Simulation summary

Calculations on the indium aluminum oxide InAlO₃ (space group R3̄, rhombohedral) with GGA-PBE yield a hole mass (harmonic mean over directions) of 1.944 m_e.
With r²SCAN, we obtain for KRbH₄N₂ (space group Pm, monoclinic) (under uniaxial strain of -1.5% in the [100] direction) a computed band gap of 2.55 eV.
Experimentally, unstrained Al2S3 (γ, R-3c) has a density of 2.36 g/cm³. Calculations on aluminium sulphide (space group R3̄c, rhombohedral) ((0001) biaxial strain, ε = -1.5%) with GGA-PBE yield a lattice constant a of 5.982 Å, a lattice constant c of 16.60 Å, a density of 2.908 g/cm³, a mean distance to the nearest neighbour of 2.370 Å, a shortest distance from Al to its first shell of neighbours of 2.370 Å and a longest distance from Al to its first shell of neighbours of 2.453 Å.
Calculations on the barium calcium zirconium oxide BaCaZr₂O₆ (space group Fm3̄m, cubic) with DFT-LDA yield a volume of 14.0 Å³/atom.
Calculations on SiGe5N8 (space group R-3m) with GGA-PBE yield a volume of 10.2 Å³/atom.
Calculations on PbK₂SiTe₄ (space group C2/m, monoclinic) with GGA-PBE yield a lattice constant a of 16.83 Å, a lattice constant b of 4.215 Å, a lattice constant c of 7.905 Å, a density of 4.987 g/cm³, a mean distance to the nearest neighbour of 3.043 Å and a β of the conventional cell of 102.0 °.
With WC, we obtain for rock-salt carborundum (space group Fm3̄m, cubic) (remark: doubtful: it includes the strain energy of another functional's geometry) an energy relative to the P63mc structure of 689.9 meV/atom.
With MACE-MPA-0 (machine-learned potential), we obtain for cadmium metastannate (space group R32, rhombohedral) ((0001) biaxial strain, ε = +1.5%) a volume of 13.6 Å³/atom.
Calculations on a nanosheet of ordered Mg₀.₅Cd₀.₅Cl₂ (uniaxially strained in-plane by -2%, normal to a shortest lattice vector) with PBE+D3(BJ) yield an electron affinity of 3.43 eV.
Calculations on Sn₃Ge₄C (space group P3m1, trigonal) ((101̄0) biaxial strain, ε = -1.5%) with revPBE yield a density of states within about 0.2 eV of the Fermi level of 0.118 states/eV per atom.
Calculations on anti-Ruddlesden-Popper Ca₄P₂O (fixed Ca₄As₂O cell) with r²SCAN yield a bulk modulus of 55 GPa.
With r²SCAN, we obtain for a nanosheet of ordered MoS₀.₅Se₁.₅ (+4% uniaxial strain along the shortest lattice vector, other dimensions fixed) (remark: doubtful) an ionization energy of 5.51 eV.
With HSE06@PBE, we obtain for ordered In₀.₁₂₅Al₀.₈₇₅N (space group P3m1, trigonal) a computed smallest direct gap of 2.482 eV.
With GGA-PBE, we obtain for HfTaO4 (space group I41/a) a density of 10.49 g/cm³, a mean distance to the nearest neighbour of 2.009 Å, a lattice constant a of 5.091 Å, a lattice constant c of 10.35 Å and a shortest distance from Ta to another atom of 1.986 Å.
Calculations on SnGe₂Te₃ (space group P3̄m1, trigonal) (under uniaxial strain of +1.5% in the [112̄0] direction) with GGA-PBEsol yield a lattice constant a of 4.268 Å, a lattice constant c of 10.41 Å, a density of 6.482 g/cm³, a mean distance to the nearest neighbour of 2.991 Å, a shortest distance from Ge to its first shell of neighbours of 2.965 Å and a longest distance from Ge to its first shell of neighbours of 2.981 Å.
With GGA-PBEsol, we obtain for In₆As₅N (space group P31m, trigonal) ((0001) biaxial strain, ε = -1.2%) an energy relative to the unstrained cell of 3.190 meV/atom and a mean in-plane stress, positive in tension of -1.616 GPa.
With GGA-PBEsol, we obtain for the strontium lead titanium oxide Sr₂PbTiO₆ (space group I4/m, tetragonal) a computed smallest direct gap of 1.698 eV.
Calculations on AlInPSb (space group Pmm2, orthorhombic) with MACE-MPA-0 (machine-learned potential) yield a bulk modulus of 60 GPa.
Calculations on BaMnAu₂ intermetallic (space group P4/mmm, tetragonal) with r²SCAN yield a net moment of 1.11 μB/atom.
Calculations on Si₈GeCSn₆ (space group Cm, monoclinic) (under uniaxial strain of +2.4% in the [001] direction) with GGA-PBE yield a density of states within about 0.4 eV of the Fermi level of 0.210 states/eV per atom, an energy relative to the unstrained cell of 2.253 meV/atom and a uniaxial stress, positive in tension of 1.424 GPa.
Calculations on HgInAsS₃ (space group Cc, monoclinic) ((001) biaxial strain, ε = +1.5%) with HSE06@PBE yield a computed smallest direct gap of 1.624 eV.
Calculations on Fe2Ge (space group P63/mmc) with revTPSS yield a net moment of 1.31 μB/atom.
Calculations on Cs3NbO8 (space group I-42m) with HSE06@PBE yield a computed smallest direct gap of 5.304 eV.
With DFT-LDA, we obtain for Hf3SnS8 (space group I-42m) (remark: doubtful: it includes the strain energy of another functional's geometry) an energy of formation of -1.27 eV/atom.